Formula  System  Theory  Remark  Result
a free-standing (100) film of 6 cation layers cut from non-polar orthorhombic (Pbcn) HfO2  indexed on a 4.9 × 5.7 × 5.2 Å cell, with 1 × (O replaced by 2 F) on each face per 30 Å² cell  r2SCAN+rVV10  not checked against measurements  mean bond distance for surface fluorine with 1 nearest-neighbour cation 1.93 angstrom; mean net atomic charge from Bader analysis for surface fluorine bound to 1 cation -0.72 e; average bond length d_avg of surface F coordinated to 2 metal atoms 2.09 angstrom; average q_Bader of surface F bound to 2 cations -0.74 e; average bond length d_avg of surface O coordinated to 2 metal atoms 1.95 angstrom; average q_Bader of surface O bound to 2 cations -1.20 e
amorphous InGaZnO4 quenched at 3 K/ps  O atom (neighbours Zn at 1.92 Å (which has 4 O), Zn at 1.96 Å (4 O), In at 2.27 Å (5 O), In at 2.27 Å (6 O); 2.49 Å from the defect) at an O vacancy (charge +2; the missing O was bonded to 2 In and 1 Zn; nearest metals In at 2.2 Å, Zn at 2.5 Å, Ga at 2.9 Å, In at 3.4 Å and Zn at 3.5 Å), broadening = 1 eV, energy calibrated to expt. ZnO peak  LAK with a full core hole on r2SCAN geometries  not checked against measurements; a learned potential made the glass  O K-edge σ_abs at peak 1 of 4 0.93 Mb; O K-edge XAS peak cross-section (peak 2 of 4) 0.78 Mb; O K-edge absorption cross section at the 3rd of 4 peaks 0.60 Mb; photoabsorption cross-section σ at O K-edge peak 4 of 4 0.62 Mb
a-SiO2 with an OH site density of 4.1 sites/nm²  bis(dimethylamino)dimethylsilane adsorbed, 1.45 nm² periodic slab model  transition-state theory on r2SCAN+rVV10  not checked against measurements; one patch of a glass that a learned potential made; the slab has a lower form  Arrhenius E_des for intact molecular desorption at 250 °C 1.21 eV; log10 of the frequency factor for molecular desorption in s⁻¹ at 250 °C 20.2; log10[k_des,mol (s⁻¹)] at 150 °C 5.7; log10[k_des,mol (s⁻¹)] at 250 °C 8.5; log10[k_des,mol (s⁻¹)] at 350 °C 10.3; log10[k_des,mol (s⁻¹)] at 450 °C 11.7
clean Ru(0001) surface  reaction HfCp(OMe)3 → C8H13HfO3* + H* (by C-H scission; HfCp(OMe)3 = (cyclopentadienyl)trimethoxohafnium) at a full inhibitor layer of acetic acid (bound by AcOH → C2H3O2* + ½ H2; 7.6 per nm²), less one molecule per cell,, 1.57 nm² periodic slab model  r2SCAN+rVV10  -  Bader partial charge on the reacting Ru atom in the transition-state structure 0.11 e; Bader partial charge on the reacting C atom in the transition-state structure 0.47 e; Bader partial charge on the reacting H atom in the transition-state structure 0.02 e
the reaction MoO2F* → MoO2* + F* on Mo(110) precovered with 7.1 C per nm²  1.12 nm² cell  harmonic transition-state theory on optB88-vdW//rev-vdW-DF2  the same calculation in rev-vdW-DF2 missed its lab check on clean surfaces' barriers; the surface itself rearranges; the layer has a lower arrangement that the search missed; the barrier may be too high, as the path starts above the reactants' lowest state; the search may have missed a lower arrangement of the layer; may include a further rebuilding of the surface; DFT didn't follow the whole path  200 °C forward rate constant, log10(k/s⁻¹) 5.3; 300 °C forward rate constant, log10(k/s⁻¹) 6.5; 400 °C forward rate constant, log10(k/s⁻¹) 7.3